Simulation summary

Formula & Space group & Functional & Magnetization M [μB per atom] \\
\hline
ZrNbSb & I4/mmm & DFT-PBEsol & 0.00 \\
B2 ZrRu & Pm-3m & DFT (r2SCAN) & 0.00 \\
YPd5Ga2 & I4/mmm & DFT (r2SCAN) & 0.00 \\
InSiS$_{3}$ & P-31m & r²SCAN+rVV10 & 0.00 \\
Nb$_{15}$VN$_{20}$ & Cm & DFT (LDA) & 0.00 \\
cubic ZrV$_{2}$O$_{7}$ & Pa-3 & hybrid DFT (HSE06) & 0.00 \\
AgPb$_{15}$Zr$_{16}$O$_{48}$ & R3 & r²SCANh & 0.00 \\
Fe$_{13}$Si$_{3}$ & Pm-3m & DFT (r2SCAN) & 1.95 \\